Q: What does PBE+D3(BJ) give for NbSn2S6 (niobium tin sulfide) in No. 164?
A: The DOS near EF (about ±0.4 eV) is 0.227 states/eV per atom.

Q: What does PBEsol give for Ta5Si3 (tantalum silicide) in No. 69?
A: The DOS near EF (about ±0.4 eV) is 0.348 states/eV per atom.

Q: What does LDA give for a neutral C-site vacancy (next to 4 Ta and 2 W) in TaWC2 (tantalum tungsten carbide) in No. 25 (32-atom cell)?
A: The DOS near EF (about ±0.4 eV) is 0.490 states/eV per atom.

Q: What does r2SCAN give for Sn substituting for Si in Hf2CSi in Imm2 (12.5% Sn)?
A: The DOS near EF (about ±0.4 eV) is 0.584 states/eV per atom.